Calculated properties

Q: What does r2SCAN ΔSCF give for Te_O in beta-gallium sesquioxide (charge +2, on the O site with 3 Ga at 1.84 to 1.94 Å, atom: Ga with 5 O at 1.91 to 2.15 Å and 1 Te at 2.53 Å, 2.5 Å from the defect) (remark: such values missed their lab check, which had only other elements)?
A: The core-level Ga 2p binding-energy shift (relative to the same site in the perfect crystal) is 0.52 eV, the core-level Ga 2p binding-energy shift (relative to the mean over Ga's sites in the perfect crystal) is 0.47 eV, the initial-state part of the Ga 2p shift (relative to the same site in the perfect crystal) is 0.87 eV and the final-state (screening) part of the Ga 2p shift (relative to the same site in the perfect crystal) is -0.35 eV.

Q: What does r2SCAN ΔSCF give for a Ga atom (with a share of the trapped electrons; neighbours O at 1.92, 2.02 and 2.03 Å; nearest metal Zn at 2.49 Å; 3.87 Å from the defect) at an O vacancy holding one H (charge -1; as H on metal; the missing O was bonded to 2 Ga and 1 Zn; nearest metals Ga at 1.7 Å, Zn at 2.0 Å, Ga at 2.5 Å, Zn at 3.0 Å and Ga at 3.1 Å) in gallium zinc oxide (amorphous, 2 Ga per 1 Zn) (remark: not checked against measurements; a learned potential made the glass; metals trap two of the electrons; without the cell's charged background, about 0.2 eV higher per unit of positive charge)?
A: The core-level Ga 2p binding-energy shift (relative to its element's mean in the defect-free film) is -0.67 eV.

Q: What does HSE06 ΔSCF on r2SCAN geometries give for a Ga atom (neighbours O at 1.86, 1.87 and 1.90 Å; H at 1.55 Å; nearest metal Zn at 2.96 Å; 1.55 Å from the defect) at an O vacancy holding one H (charge +1; as H on metal; the missing O was bonded to 1 In and 3 Ga; nearest metals Ga at 1.9 Å, Ga at 2.1 Å, Ga at 2.5 Å, In at 2.5 Å and Ga at 3.2 Å) in amorphous phase of In-Ga-Zn-O with 1:4:1 cation stoichiometry (remark: not checked against measurements; a learned potential made the glass; without the cell's charged background, about 0.2 eV higher per unit of positive charge)?
A: The core-level Ga 2p binding-energy shift (relative to its element's mean in the defect-free film) is 0.33 eV.

Q: What does r2SCAN ΔSCF give for a metal with a share of the trapped electrons at interstitial H (charge -1; with two electrons trapped on metals) in gallium zinc oxide (amorphous, 1 Ga per 1 Zn) (remark: not checked against measurements; a learned potential made the glass; without the cell's charged background, about 0.2 eV higher per unit of positive charge; some sites may ionize in a larger cell; most sites include a lasting rearrangement of the glass)?
A: The core-level Ga 2p binding-energy shift (relative to its element's mean in the defect-free film, mean over 38 sites where that is Ga) is -0.52 eV, the core-level Ga 2p binding-energy shift (relative to its element's mean in the defect-free film, lowest of 38 sites where that is Ga) is -1.06 eV, the core-level Ga 2p binding-energy shift (relative to its element's mean in the defect-free film, highest of 38 sites where that is Ga) is 0.06 eV, the core-level Zn 2p binding-energy shift (relative to its element's mean in the defect-free film, mean over 27 sites where that is Zn) is -0.09 eV, the core-level Zn 2p binding-energy shift (relative to its element's mean in the defect-free film, lowest of 27 sites where that is Zn) is -0.70 eV and the core-level Zn 2p binding-energy shift (relative to its element's mean in the defect-free film, highest of 27 sites where that is Zn) is 0.68 eV.

Q: What does r2SCAN ΔSCF on HSE06 geometries give for a Ga atom (bonded to 3 N at 1.91 to 1.95 Å; 1.9 Å from the defect's centre; 3.5 Å into the GaN from the interface) at an N vacancy (charge +1; 4.4 Å into the GaN from the interface) in a stack of SiO2-covered GaN(1-100) (remark: atoms' shifts narrowly missed their lab check; one small model of the interface)?
A: The core-level Ga 2p binding-energy shift (relative to the same atom without the defect) is 0.59 eV.

Task: estimate the r2SCAN ΔSCF result for a Ga atom (with a share of the trapped electrons; neighbours O at 1.88, 1.91, 2.04 and 2.12 Å; nearest metal In at 2.75 Å; 2.75 Å from the defect) at interstitial H (charge -1; as a hydroxyl; nearest metals Zn at 2.4 Å, Zn at 2.4 Å, Zn at 2.4 Å, Ga at 2.6 Å and In at 2.7 Å) in amorphous phase of In-Ga-Zn-O with 5:1:6 cation stoichiometry (remark: not checked against measurements; a learned potential made the glass; it may ionize in a larger cell; metals trap two of the electrons, and in HSE06 such forms are almost never as stable as charge +1; includes a lasting rearrangement of the glass; without the cell's charged background, about 0.2 eV higher per unit of positive charge).
Answer: core-level Ga 2p binding-energy shift (relative to its element's mean in the defect-free film) -1.07 eV

Task: estimate the HSE06 ΔSCF on r2SCAN geometries result for a Ga atom (with a share of the trapped electrons; neighbours O at 1.91, 1.92 and 1.95 Å; nearest metal In at 2.67 Å; 1.71 Å from the defect) at an O vacancy with one H 3.5 Å away (charge -1; as H on metal; the missing O was bonded to 1 In and 2 Ga; the metals nearest to the vacant site are In at 1.5 Å, Ga at 1.7 Å, In at 2.6 Å, Ga at 2.9 Å and Ga at 3.2 Å) in amorphous phase of In-Ga-Zn-O with 1:2:1 cation stoichiometry (remark: not checked against measurements; a learned potential made the glass; metals trap two of the electrons, and in HSE06 such forms are almost never as stable as charge +1; without the cell's charged background, about 0.2 eV higher per unit of positive charge).
Answer: core-level Ga 2p binding-energy shift (relative to its element's mean in the defect-free film) -0.79 eV

Q: What does LAK ΔSCF on r2SCAN geometries give for a Ga atom (neighbours O at 1.81, 1.84, 1.84 and 1.94 Å; nearest metal Ga at 2.71 Å; 2.72 Å from the defect) at an O vacancy (charge +2; the missing O was bonded to 2 Ga and 1 Zn; nearest metals Zn at 2.2 Å, In at 2.5 Å, Ga at 2.7 Å, Ga at 3.0 Å and Zn at 3.2 Å) in amorphous phase of In-Ga-Zn-O with 2:3:1 cation stoichiometry (remark: not checked against measurements; a learned potential made the glass; without the cell's charged background, about 0.2 eV higher per unit of positive charge)?
A: The core-level Ga 2p binding-energy shift (relative to its element's mean in the defect-free film) is 0.45 eV.